With DFT (PBEsol), we obtain for the (110) surface of CsCl-type MnV (8.0 Å film) (remark: doubtful: it includes the strain energy of another functional's geometry) a surface energy γ of 3.46 J m⁻².
With DFT (PBE), we obtain for the (010) surface of ordered In0.5Ga0.25Al0.25Sb (Cm) (9.1 Å film) a surface energy γ of 0.40 J m⁻².
With DFT (PBE), we obtain for the (001) surface of η-Sn4Au (Ccce) (6.6 Å film) a surface energy γ of 0.40 J m⁻².
With PBE+D3(BJ), we obtain for the (110) surface of barium sulfide Ba2S3 (I41md) (6.5 Å film) (remark: doubtful: it includes the strain energy of another functional's geometry) a surface energy γ of 0.61 J m⁻².
With DFT (r2SCAN), we obtain for the (001) surface of NiLaBN (P4/nmm) (14.7 Å film) a surface energy γ of 0.95 J m⁻².
With PET-MAD-S 1.6 (machine-learned potential), we obtain for the (110) surface of intermetallic TaRe2 (I4/mmm) (6.7 Å film) a surface energy γ of 2.89 J m⁻².
Calculations on the (110) surface of intermetallic RuNiAl3 (I4mm) (6.5 Å film) with DFT (r2SCAN) (remark: doubtful: it includes the strain energy of another functional's geometry) yield a surface energy γ of 1.75 J m⁻².
With DFT (PBE), we obtain for the (010) surface of ordered Sc0.75In0.25N (C2/m) (6.5 Å film) a surface energy γ of 2.12 J m⁻².
With DFT (PBEsol), we obtain for the (101) surface of tetragonal HgCu2I4 (10.8 Å film) a surface energy γ of 0.13 J m⁻².
Calculations on the (110) surface of B2 AuLu (Pm-3m) (20.0 Å film) with AM05 (remark: doubtful: it includes the strain energy of another functional's geometry) yield a surface energy γ of 1.37 J m⁻².
With DFT (LDA), we obtain for the (010) surface of ordered Cd0.25Zn0.75S (Amm2) (9.3 Å film) (remark: doubtful: it includes the strain energy of another functional's geometry) a surface energy γ of 1.60 J m⁻².
Calculations on the (001) surface of Na3PS4 (I-43m) (17.3 Å film) with DFT (PBE) (remark: doubtful: it includes the strain energy of another functional's geometry) yield a surface energy γ of 0.23 J m⁻².